Simulation summary

Compound  Space group  System  Functional  Calculated bandgap energy [eV]  experimental value
Th2SnO5  P4/nmm, No. 129  -  HSE06 hybrid DFT  2.78  -
Bi3Sb2I2F13  Cc  -  G0W0 with spin-orbit coupling  3.62  -
InAs  -  start: HSE06  GW (G0W0 from HSE06)  0.51  band gap 0.35 eV (zincblende, 300 K)
beta-CuI  P-3m1, No. 164  -  r2SCAN meta-GGA  2.14  CuI (γ, zincblende, F-43m): band gap 3.12 eV (direct)
In7SnGe7BO28  P1  -  r2SCAN meta-GGA  2.11  -
AuTaWO6  C222_1, No. 20  -  r2SCAN meta-GGA  1.29  -
LiGdGe28Te6Se24  Pm, No. 6  -  HSE06 hybrid DFT  0.77  -
CaY6TcSi8O28  P1, No. 1  -  HSE06 hybrid DFT  3.73  -
Cs3LiAg2TeS2  P2_1/m, No. 11  -  HSE06+D3  2.16  -
(NH4)8(ClO4)(IO4)7  P1, No. 1  -  HSE06+D3  4.16  -
Ga2PBr3  I-42d, No. 122  -  HSE06 hybrid DFT  3.09  -
SrBiCuS3  Pnma, No. 62  -  r2SCAN meta-GGA  1.63  -